Simulation summary

DFT-PBEsol predicts that HfZrSiGeO8 (space group I-4m2, No. 119) has a θ_D from the mean sound velocity of 584.2 K.
DFT-PBEsol predicts that Sr4GeTe5 (space group I4/mmm, No. 139) has a θ_D from the mean sound velocity of 213.0 K.
DFT-PBEsol predicts that SrPbSeO6 (space group P312, No. 149) has a θ_D from the mean sound velocity of 351.2 K.
DFT (LDA) gives BaCdOSe (space group P63mc, No. 186) a θ_D from the mean sound velocity of 224.9 K.